Calculated properties

| Crystal | System | Theory | Remark | Result |
|---|---|---|---|---|
| melt-quenched amorphous O60Sc40 | electrons trapped by the film itself, ⟨…⟩ over sites | hybrid DFT (HSE06) | this method failed its lab check; a learned potential made the glass | defect U_eff, charge state -1 0.37 eV |
| melt-quenched amorphous O45.45Si36.36N18.18 | H_N defect, ⟨…⟩ over sites | hybrid DFT (HSE06) | this method failed its lab check in oxides; a learned potential made the glass; HSE06 spreads holes too much in silica | defect U_eff, charge state +1 -0.46 eV |
| melt-quenched amorphous O60Y40 | O_i defect, ⟨…⟩ over sites | hybrid DFT (HSE06) | this method failed its lab check; a learned potential made the glass; only 3 of 6 sites gave a value | defect U_eff, charge state 0 1.20 eV |
| melt-quenched amorphous N57.14Si42.86 | Cr_Si defect, ⟨…⟩ over sites | hybrid DFT (HSE06) | this method failed its lab check in oxides; a learned potential made the glass | defect U_eff, charge state -1 1.66 eV |
| melt-quenched amorphous O66.67Hf16.67Si16.67 | Ag_Hf defect, ⟨…⟩ over sites | hybrid DFT (HSE06) | this method failed its lab check; a learned potential made the glass | defect U_eff, charge state -2 0.20 eV |
| melt-quenched amorphous O62.5Al25Si12.5 | holes trapped by the film itself, ⟨…⟩ over sites | hybrid DFT (HSE06) | this method failed its lab check; a learned potential made the glass; HSE06 spreads holes too much in silica | defect U_eff, charge state +1 0.33 eV |
| melt-quenched amorphous O60La40 | Ni_La defect, ⟨…⟩ over sites | hybrid DFT (HSE06) | this method failed its lab check; a learned potential made the glass; only 2 of 5 sites gave a value | defect U_eff, charge state 0 0.73 eV |
| melt-quenched amorphous Si40N40O20 | P_Si defect, ⟨…⟩ over sites | hybrid DFT (HSE06) | this method failed its lab check in oxides; a learned potential made the glass | defect U_eff, charge state 0 -0.62 eV |